According to PET-MAD-S 1.6 (machine-learned potential), ZnSiSbAs in I212121 has a volume of 24.4 Å³/atom. At the PBEsol level, Au<sub>4</sub>SnSiBi<sub>4</sub> in Pm ((001) in-plane biaxial strain of +1.5%) shows a lattice constant a of 5.738 Å, a lattice constant b of 4.122 Å, a lattice constant c of 10.70 Å, a density of 11.62 g/cm³, a mean distance to the nearest neighbour of 2.701 Å and a shortest distance from Si to its first shell of neighbours of 2.405 Å. At the MACE-MPA-0 (machine-learned potential) level, BeHg<sub>3</sub>S<sub>4</sub> in I-42m (remark: without LO-TO splitting) shows a top optical phonon of 450 cm-1. According to BEEF-vdW, Cd<sub>3</sub>MgS<sub>2</sub>Te<sub>2</sub> in R3m has a volume of 31.0 Å³/atom. At the SevenNet-0+D3(BJ) (machine-learned potential) level, CuSiO3 in Pmma (+1% biaxial strain in the (001) plane) (remark: not the ground state; without LO-TO splitting) shows a top optical phonon of 903 cm-1. At the HSE06+D3(BJ) level, ZrTa<sub>3</sub>SiGe<sub>3</sub>Te<sub>4</sub> in Cm shows a density of states within about 0.4 eV of the Fermi level of 0.330 states/eV per atom and an energy of mixing from ZrTa3Si4Te4 and ZrTa3Ge4Te4 in the I4mm structure of 1.359 meV/atom. At the r2SCAN level, Ba<sub>2</sub>CrSbO<sub>6</sub> in Fm-3m ((111) biaxial strain, ε<sub>∥</sub> = +1.5%, ε<sub>⊥</sub> = 0) shows a net moment of 0.30 μB/atom. According to HSE06, SrAg<sub>2</sub>Zn in R3m has a theoretical band gap of 0.00 eV. According to r2SCAN, TaSi<sub>3</sub>Ge<sub>4</sub> in R3m has a density of states within about 0.2 eV of the Fermi level of 0.497 states/eV per atom. According to r2SCAN+SOC, BaCuZnAl in R3m has a theoretical band gap of 0.00 eV. At the LDA level, CoNiGeSi<sub>3</sub> in R3m (remark: doubtful: it includes the strain energy of another functional's geometry) shows an energy of formation of -0.47 eV/atom. According to HSE06, gadolinium arsenate in I4<sub>1</sub>/amd has a largest spin moment on one atom of 6.949 μB.